DFT results

Task: estimate the r²SCAN result for PdTi6Ge2 (#189).
Answer: elastic constant C11 235 GPa, elastic constant C12 96.1 GPa, elastic constant C13 101 GPa, elastic constant C33 163 GPa and elastic constant C44 85.1 GPa

Q: What does r²SCAN give for CuYLa2 (#99)?
A: The elastic constant C11 is 75.0 GPa, the elastic constant C12 is 16.9 GPa, the elastic constant C13 is 26.4 GPa, the elastic constant C33 is 62.3 GPa, the elastic constant C44 is 26.7 GPa and the elastic constant C66 is 19.2 GPa.

Q: What does r²SCAN give for RhCeSb (#62)?
A: The elastic constant C11 is 131 GPa, the elastic constant C12 is 60.2 GPa, the elastic constant C13 is 62.8 GPa, the elastic constant C22 is 161 GPa, the elastic constant C23 is 109 GPa and the elastic constant C33 is 157 GPa.

Task: estimate the r²SCAN result for TiZr4ScSi4 (#83).
Answer: elastic constant C16 -5.4 GPa